Computed values

With PBEsol on HSE06 geometries, we obtain for a tin-vacancy complex (Vac_C–Sn_C) in cubic diamond (carbon) (charge -1, spin 1/2, about C2h symmetry, nucleus: C with 4 C at 1.52 to 1.55 Å, 2.4 Å from the atom with the most spin, mean of 4 alike) (remark: not a gapped ground state in this method) an isotropic ¹³C hyperfine coupling constant of 6.25 MHz, an axial component b of the carbon-13 hyperfine tensor (A∥ = a + 2b) of 1.40 MHz and a net spin within the atom's Voronoi cell of 0.010 electrons.
With HSE06 hybrid DFT, we obtain for silicon on the carbon site (Si_C) in 3C-silicon carbide (space group F-43m) (3C polytype, charge +1, spin 1/2, about Cs symmetry, nucleus: C with 4 Si at 1.88 to 1.89 Å, 3.12 Å from the atom with the most spin) an isotropic ¹³C hyperfine coupling constant of 4.67 MHz, an axial component b of the carbon-13 hyperfine tensor (A∥ = a + 2b) of 4.02 MHz, a net spin within the atom's Voronoi cell of 0.036 electrons, a s-orbital spin population in the atom's PAW sphere of 0.001 electrons and a p-orbital spin population in the atom's PAW sphere of 0.021 electrons.